First-principles data

r²SCAN+rVV10 gives the etch step (*O)SiCl3 + HCl(g) → *OH + SiCl4(g) (HCl breaking the last Si-O back bond; once the site has reacted with 2 HCl) on (101) face of low cristobalite (SiO2) bearing 4.9 Cl atoms per nm² (in-plane cell area of 1.63 nm²) a Si-Cl distance at the transition state (a bond that the reaction forms) of 2.17 Å, a O-H distance at the transition state (a bond that the reaction forms) of 1.21 Å, a scissile Cl–H bond length in the transition structure of 2.57 Å, a scissile Si–O bond length in the transition structure of 1.79 Å and a lower bound on the wavenumber of the unstable (imaginary) mode at the TS of 466 cm-1. r²SCAN+rVV10 gives the etch step (*GeH)(*Si)2SiH + Cl2(g) → (*Si)2SiHCl + *GeHCl (Cl2 breaking the Si-Ge dimer bond) on (2×1)-reconstructed Si0.5Ge0.5(100) surface with each dimer atom terminated by one hydrogen atom (1.22 nm² surface cell, reaction at Si breaking its 2.46 Å bond, initial-state bond distances 1.49 Å (H), 2.35 Å (Si), 2.36 Å (Si) and 2.46 Å (Ge)) (remark: one random arrangement of the alloy) a Si-Cl distance at the transition state (a bond that the reaction forms) of 4.62 Å, a Ge-Cl distance at the transition state (a bond that the reaction forms) of 2.70 Å, a TS bond distance of the Cl–Cl bond cleaved in the reaction of 2.27 Å and a scissile Si–Ge bond length in the transition structure of 2.79 Å.